{"compound": "(100)-oriented tetragonal HfNi₂Si₂ surface", "space_group": "I4/mmm", "system": "5.6-Å-thick slab", "method": "PBE", "surface energy γ [J m-2]": 2.2}
{"compound": "(11-20)-oriented alpha-AlLiO₂ surface", "space_group": "R-3m", "system": "8.4-Å-thick slab", "method": "r2SCAN+D4", "remark": "doubtful: it includes the strain energy of another functional's geometry", "surface energy γ [J m-2]": 2.5}
{"compound": "(001)-oriented monoclinic HfSi₂Zr surface", "space_group": "P2₁/c", "system": "12.2-Å-thick slab", "method": "PBEsol", "surface energy γ [J m-2]": 2.4}
{"compound": "WTiO4", "space_group": "Cmmm", "system": "(100) surface, 13.4 Å film", "method": "PET-OMAD-S (machine-learned potential)", "surface energy γ [J m-2]": 1.1}
{"compound": "(11-20)-oriented rhombohedral AlGaP₂ surface", "space_group": "R3m", "system": "3.9-Å-thick slab", "method": "RPBE", "remark": "doubtful: it includes the strain energy of another functional's geometry", "surface energy γ [J m-2]": 0.6}
{"compound": "(11-20)-oriented trigonal CdS₄Zn₃ surface", "space_group": "P3m1", "system": "3.9-Å-thick slab", "method": "PBE", "surface energy γ [J m-2]": 0.3}
{"compound": "(0001)-oriented beta-N₄Si₃ surface", "system": "5.8-Å-thick slab", "method": "r2SCAN+D4", "surface energy γ [J m-2]": 3.1, "measured": "N4Si3 (phase not stated): mean surface energy = 1.8 J/m² (clean powder)"}
{"compound": "(11-20)-oriented delafossite CoO₂Pd surface", "system": "5.6-Å-thick slab", "method": "PET-OMat-S (machine-learned potential)", "surface energy γ [J m-2]": 1.3}
{"compound": "(100)-oriented orthorhombic AlAsNi₂ surface", "space_group": "Pmn2₁", "system": "5.3-Å-thick slab", "method": "PBE", "surface energy γ [J m-2]": 1.4}
{"compound": "Na2CdPb", "space_group": "F-43m", "system": "(110) surface, 8.0 Å film", "method": "r²SCAN", "remark": "doubtful: it includes the strain energy of another functional's geometry", "surface energy γ [J m-2]": 0.4}
{"compound": "(10-10)-oriented w-BN surface", "space_group": "P6₃mc", "system": "13.2-Å-thick slab", "method": "PBEsol", "surface energy γ [J m-2]": 2.3}
{"compound": "(100)-oriented gamma-N₅P₃ surface", "system": "6.5-Å-thick slab", "method": "WC", "remark": "doubtful: it includes the strain energy of another functional's geometry", "surface energy γ [J m-2]": 3.6}